First-principles data

TASK on r²SCAN geometries predicts that InGaZnO4 (R3m) with Si on 25% of the In sites (3.1×10²¹ cm⁻³) (crystal with Ga and Zn in separate layers, periodic array of neutral dopants, at the undoped r2SCAN lattice, no spin-orbit coupling) (remark: the same calculation in HSE06 missed its lab check) has an optical effective mass along the c axis (undoped host, rigid bands, same electron concentration) of 1.07 m₀ and an in-plane (⊥ c) electron optical mass for the rigid-band host at equal carrier concentration of 0.549 m₀.
r2SCAN predicts that an O atom (bonded to 3 In and 1 Zn; 3.03 Å from the defect) at interstitial H (charge +1; as a hydroxyl; nearest metals Zn at 2.4 Å, Zn at 2.5 Å, Zn at 2.7 Å, In at 3.1 Å and Ga at 3.4 Å) in low-density non-crystalline InGaZnO4 (mass density 5.53 g/cm³) (remark: such values missed their lab check; a learned potential made the glass; includes a lasting rearrangement of the glass; the sign means little, as η is near 1) has a ¹⁷O NMR quadrupolar coupling parameter C_Q of -2.24 MHz and an EFG asymmetry parameter η of 0.98.
HSE06 ΔSCF on r²SCAN+rVV10 geometries gives a Si atom (bonded to 3 C and Cl) of intact adsorbed SiMe3Cl on ZrO2(-111) (monoclinic, clean surface) (coverage 0.75 per nm²) (remark: not checked against measurements; at best metastable, as a reacted form is lower) a Si 2p3/2 binding energy minus that of Si bonded to 3 C and one Cl in Si(CH3)3Cl gas of -0.10 eV.
HSE06 predicts that C incorporated on the O sublattice (CO) in HfO2 (hafnium oxide) (Pca2_1) (charge +3, spin 1/2, on the O site with 4 Hf at a mean 2.18 Å, about C1 symmetry, nucleus: Hf with 6 O at 2.05 to 2.18 Å and 1 C at 2.35 Å, 2.35 Å from the atom with the most spin) (remark: the electron may be partly the host's own; the isotropic part lacks core polarization) has a ¹⁷⁷Hf isotropic hyperfine parameter a_iso of 5.07 MHz and a ¹⁷⁷Hf anisotropic hyperfine parameter b (A∥ = a + 2b) of 4.28 MHz.